Compound, Symmetry, Case, experimental value, Method, Result
Al4CdZnO8, "F-43m, cubic", -, -, DFT (PBE), unit-cell edge length a 8.337 angstrom; ρ 4.742 g/cm³; nearest-neighbor distance averaged over all atoms 1.958 angstrom
Cd2SnSe2Te, P3m1, at 6 GPa, -, DFT (PBE), unit-cell edge length a 4.102 angstrom; lattice parameter c 9.967 angstrom; ρ 7.192 g/cm³; nearest-neighbor distance averaged over all atoms 2.854 angstrom; minimum first-shell coordination distance d_min of Sn 2.917 angstrom; maximum distance from Sn to its first-shell neighbors 3.032 angstrom
Sn2Ni2Cu3Ag, "R3m, rhombohedral", at a pressure of 5 GPa, -, DFT (PBE), unit-cell edge length a 4.317 angstrom; lattice parameter c 21.22 angstrom; ρ 9.502 g/cm³; nearest-neighbor distance averaged over all atoms 2.582 angstrom; minimum first-shell coordination distance d_min of Sn 2.579 angstrom; maximum distance from Sn to its first-shell neighbors 3.184 angstrom
HfZrPb2O6, "Pmm2, orthorhombic", -, -, r2SCAN meta-GGA, unit-cell edge length a 4.124 angstrom; b 8.253 angstrom; lattice parameter c 4.227 angstrom; ρ 9.004 g/cm³; nearest-neighbor distance averaged over all atoms 2.135 angstrom; minimum first-shell coordination distance d_min of Zr 1.979 angstrom
NbTaSiGe, "Pmm2, orthorhombic", at a pressure of 1.5 GPa, -, DFT (PBEsol), unit-cell edge length a 3.196 angstrom; b 8.104 angstrom; lattice parameter c 4.932 angstrom; ρ 9.737 g/cm³; nearest-neighbor distance averaged over all atoms 2.658 angstrom; minimum first-shell coordination distance d_min of Si 2.639 angstrom
InGa3O6, R3, -1.2% uniaxial strain along [0001], -, DFT (PBE), unit-cell edge length a 5.203 angstrom; lattice parameter c 13.71 angstrom; ρ 6.506 g/cm³; nearest-neighbor distance averaged over all atoms 1.973 angstrom; minimum first-shell coordination distance d_min of In 2.108 angstrom; maximum distance from In to its first-shell neighbors 2.285 angstrom
NiCoFe2, "P2/m, monoclinic", biaxially strained by -1.6% in the (100) plane, -, DFT (PBE), unit-cell edge length a 2.472 angstrom; b 3.921 angstrom; lattice parameter c 4.666 angstrom; ρ 8.536 g/cm³; nearest-neighbor distance averaged over all atoms 2.406 angstrom; minimum first-shell coordination distance d_min of Co 2.398 angstrom
PbHfBa2O6, "P4/mmm, tetragonal", [001] axis strained uniaxially by -1.2%, -, r2SCAN meta-GGA, unit-cell edge length a 4.243 angstrom; lattice parameter c 8.343 angstrom; ρ 8.360 g/cm³; nearest-neighbor distance averaged over all atoms 2.265 angstrom; minimum first-shell coordination distance d_min of O 2.037 angstrom; maximum distance from O to its first-shell neighbors 2.135 angstrom
Pd2Mn, "Pnma, orthorhombic", [001] axis strained uniaxially by +0.5%, -, DFT (PBEsol), unit-cell edge length a 5.401 angstrom; b 3.915 angstrom; lattice parameter c 8.080 angstrom; ρ 10.41 g/cm³; nearest-neighbor distance averaged over all atoms 2.657 angstrom; minimum first-shell coordination distance d_min of Pd 2.647 angstrom
GeSiN2O, Cm, -, -, DFT (PBE), unit-cell edge length a 5.673 angstrom; b 9.166 angstrom; lattice parameter c 5.034 angstrom; ρ 3.672 g/cm³; nearest-neighbor distance averaged over all atoms 1.721 angstrom; lattice parameter β (conventional cell) 90.52 °
Li2ZrN2, P-3m1, -, "a = 3.282, c = 5.46 Å", DFT (PBEsol), unit-cell edge length a 3.260 angstrom; lattice parameter c 5.423 angstrom; ρ 4.428 g/cm³; nearest-neighbor distance averaged over all atoms 2.106 angstrom; minimum first-shell coordination distance d_min of Li 2.073 angstrom; maximum distance from Li to its first-shell neighbors 2.272 angstrom
Sn4InAu3, "P-3m1, trigonal", biaxially strained by -0.75% in the (11-20) plane, -, DFT (PBEsol), unit-cell edge length a 4.362 angstrom; lattice parameter c 23.11 angstrom; ρ 10.21 g/cm³; nearest-neighbor distance averaged over all atoms 2.826 angstrom; minimum first-shell coordination distance d_min of Sn 2.787 angstrom; maximum distance from Sn to its first-shell neighbors 3.530 angstrom